At the HSE level, the (10-11) surface plane of trigonal strontium magnesium nitride (SrMg2N2) (space group P-3m1) (terminated by Mg over N, from the bulk band edges) shows an IP of 3.24 eV.
According to HSE, the (101) surface of BeGeN2 (space group I-42d) (ending in half a plane of N over Be, from the bulk band edges) has an IP of 7.34 eV.
According to r2SCAN+rVV10, the (001) surface of In2SiF6 (space group Fmmm) (ending in In over 2 F, from the bulk band edges) has an IP of 5.37 eV.
According to r²SCAN, the (10-1) surface plane of monoclinic manganese niobium oxide (MnNb3O6) (space group C2/m) (terminated by 4 O over half a layer of Mn and Nb, from the bulk band edges) has an IP of 3.84 eV.